Compound  System  Theory  Remark  Ionisation potential from the bulk valence band maximum averaged over the two faces [eV]
free-standing (100) slab of antipolar orthorhombic (Pbca) Hf0.5Zr0.5O2 with 6 cation layers  Miller indices referred to a 10.0 × 5.2 × 5.1 Å cell, alternating Hf and Zr planes, 2 HF adsorbed per 27 Å² cell on each surface  HSE06 on r2SCAN+rVV10 geometries  this method missed its lab check; sensitive to the arrangement of H; the k-mesh can miss a band edge  8.90